With r2SCAN, we obtain for a neutral lanthanum monovacancy in In9HfLa2 (P4/mmm) (lanthanum chemical potential at its upper limit) (remark: ends as Hf on La's site, 4.5 Å from a vacancy of Hf) a ΔEf of 2.52 eV.

Calculations on a neutral silicon monovacancy in Al2CuSi2O7F2 (Pnma) (silicon chemical potential at its upper limit) with r2SCAN (remark: ends as Cu on Si's site, 4.7 Å from a vacancy of Cu) yield a ΔEf of 14.27 eV.

Calculations on a neutral aluminum monovacancy in Al2CuAgS4 (I-42m) (aluminum chemical potential at its upper limit) with r2SCAN (remark: ends as Cu on Al's site beside a vacancy of Cu) yield a ΔEf of 3.87 eV.

Calculations on a neutral Zn vacancy in Cu6ZnO8 (Fm-3m) (Zn-rich) with r2SCAN (remark: ends as Cu on Zn's site beside a vacancy of Cu) yield a ΔEf of 4.69 eV.

With r2SCAN, we obtain for a neutral Ca vacancy in Ca2InN (Cmcm) (site 4c at 0 0.28 0.25, Ca-rich) (remark: ends as In on Ca's site beside a vacancy of In) a ΔEf of 2.15 eV.

Calculations on a neutral mercury monovacancy in HgAg2GeS4 (I-42m) (mercury chemical potential at its upper limit) with r2SCAN (remark: ends as Ag on Hg's site beside a vacancy of Ag) yield a ΔEf of 1.36 eV.

Calculations on a neutral aluminum monovacancy in Al2Fe3Ge (P63/mmc) (aluminum chemical potential at its upper limit) with r2SCAN (remark: ends as another defect, in which one Fe atom has moved into the empty site) yield a ΔEf of 1.63 eV.

With r2SCAN, we obtain for a neutral molybdenum monovacancy in Ru7Mo (P-6m2) (molybdenum chemical potential at its upper limit) (remark: ends as Ru on Mo's site beside a vacancy of Ru) a ΔEf of 3.09 eV.